{"compound": "tellurium-doped GaAlAs2 (P-4m2) with [Te_As] = 1.4×10²¹ cm⁻³ (6.25% of that sublattice)", "system": "ordered alloy, periodic array of neutral dopants, at the undoped r2SCAN lattice, site symmetry mm2", "method": "r2SCAN", "remark": "not checked against measurements", "average Te nearest-neighbor distance [Å]": 2.683, "smallest first-neighbour distance around tellurium [Å]": 2.663, "longest bond length around Te [Å]": 2.703, "shift of Te away from its nominal lattice site [Å]": 0.01, "average nearest-neighbor distance of the replaced atom in the undoped crystal [Å]": 2.457}
{"compound": "2H-WS2 (P63/mmc) with Te on 2.08% of the S sites (7.7×10²⁰ cm⁻³)", "system": "bulk layered crystal, periodic array of neutral dopants, at the undoped r2SCAN+rVV10 lattice, site symmetry 3m", "method": "r²SCAN+rVV10", "remark": "not checked against measurements", "average Te nearest-neighbor distance [Å]": 2.694, "shift of Te away from its nominal lattice site [Å]": 0.35, "average nearest-neighbor distance of the replaced atom in the undoped crystal [Å]": 2.409}